Calculated properties

Task: estimate the r²SCAN result for a hexagonal LiPb3SiSe4Br3(12-30) slab (P63) (remark: perhaps lowered by a distortion).
Answer: surface formation energy 0.26 J/m2

Task: estimate the r²SCAN result for 4H-zinc sulphide.
Answer: density 4.13 g/cm^3, formation energy with respect to competing phases -598 meV atom⁻¹ and cohesive energy of the solid 3.19 eV/atom
Experimentally, ZnS (phase not stated) has a density of 4.08 g/cm³ (CVD) and a cohesive energy of 3.18 eV per atom (heats of formation).

Task: estimate the r²SCAN result for cubic La-Mg-Co compound LaMgCo4 (F-43m).
Answer: average volume per atom 15.2 Å³/atom

Task: estimate the the study of adsorption in HSE06+D4 (starting from r²SCAN's structures) result for the (001) surface of Rh4Pd4Zn6Te (P4mm).
Answer: adsorption energy ΔE_H calculated with HSE06+D4 -0.39 eV

Q: What does RPBE give for the (001) surface of MnAlGe (P4mm) (slab: large)?
A: The Cl adsorption energy (RPBE) is -1.60 eV, the DFT-RPBE OH adsorption energy is -1.33 eV and the RPBE adsorption energy difference ΔE_Cl − ΔE_OH is -0.28 eV.

Task: estimate the r²SCAN+rVV10 result for rhombohedral Sc16O15 (scandium oxide) (R-3m).
Answer: average volume per atom 11.3 Å³/atom

Q: What does r²SCAN give for Zr4Fe6RuAl (P-3m1)?
A: The average vacancy-set energy is 2.75 eV.

Task: estimate the an optimally tuned hybrid (PBE-based) result for tetragonal Mg3ZnSc8Se16 (magnesium zinc scandium selenide) (P-4m2).
Answer: optimally tuned αSR 34.6 % and WF spread Ω for the orbital used to tune the hybrid 2.46 Å²